crystal; space group; system; theory; square root of the one-axis MSD of strontium atoms at 298 K calculated with the r²SCAN functional [Å]
KSr3PaO6; R-3c, no. 167; element: Sr; r²SCAN, harmonic; 0.093